Simulation summary

r2SCAN+rVV10 predicts that NiCoSi4 (space group P4/mmm) has a density of states within about 0.4 eV of the Fermi energy of 0.177 states/eV per atom. PBEsol gives a Na dopant on a Zr site (NaZr) in Co3FeZr2 (space group R-3m) (12.5% Na) a density of states within about 0.4 eV of the Fermi energy of 1.147 states/eV per atom, a spin polarisation in the vicinity of the Fermi level of -26.81 %, a total magnetic moment per cell of 14.08 μB and a largest local magnetic moment (spin contribution) of 2.080 μB. PBE gives Al3Ga3Pt4La2 (space group P6/mmm) a density of states within about 0.4 eV of the Fermi energy of 0.397 states/eV per atom. PBEsol gives Pd2Au (space group Immm) (remark: doubtful) a density of states within about 0.4 eV of the Fermi energy of 1.065 states/eV per atom.